Simulation summary

BaMgGa3 [No. 119] / HSE06 / C33 81.21 GPa / C44 46.14 GPa / VRH Poisson's ratio 0.189 / polycrystalline longitudinal sound velocity 4.229 km s⁻¹ / S-wave velocity of the polycrystalline material 2.620 km s⁻¹ / θD from the mean sound velocity 298.7 K